{"formula": "single HfSe₂ sheet on a polar monolayer In₂S₃ substrate of the α-In₂Se₃ structure type", "case": "1×1-on-1×1 heterostructure, misfit strain in the polar layer, its tetrahedral side in contact, its dipole directed toward HfSe₂", "xc": "rev-vdW-DF2 with spin-orbit coupling", "remark": "not checked against measurements", "zone-center VBM energy with the top-side vacuum level set to zero [eV]": -5.416, "share of the VBM partial charge density in layer 1 from the bottom [%]": 100, "share of the VBM partial charge density in layer 2 from the bottom [%]": 0.00, "E_CBM at M w.r.t. the vacuum above the top surface [eV]": -5.185, "layer 1 character of the conduction-band minimum (bottom layer = 1) [%]": 1, "layer 2 character of the conduction-band minimum (bottom layer = 1) [%]": 99}
{"formula": "bilayer of GaSe-type Ga2SSe (Se-Ga-Ga-S from the bottom) on H-MoTe2 in AbA BaaB stacking", "case": "sites labeled bottom to top, uppercase for anions and lowercase for cations, strained to the same lattice parameter", "xc": "DFT (LDA)", "remark": "not checked against measurements", "valence band maximum with respect to the top-surface vacuum level [eV]": -5.427, "CB edge position vs. top vacuum level [eV]": -4.344}